Computed values

| crystal | method | onset of direct absorption at 10 per μm [eV] | direct absorption at 589 nm [per μm] | efficiency of an ideal solar cell 0.5 μm thick by direct absorption [%] |
|---|---|---|---|---|
| cubic KSbF6 | r2SCAN shifted to the HSE06 gap | 8.45 | 0.00 | 0.0 |